We ran r²SCAN+rVV10 on polar orthorhombic (Pca21) Hf0.5Zr0.5O2 with Gd on 6.25% of the cation sites, Ti on 3.12% of the cation sites and compensating vacancies on 1.56% of the O sites (stress-free, one quasi-random Zr15Hf14Gd2TiO63 cell, single domain, axis 1 the long one and 3 along the polarization as counted from fluorite) (remark: not checked against measurements; functionals disagree widely) and found that its piezoelectric constant e33 is -1.22 C/m².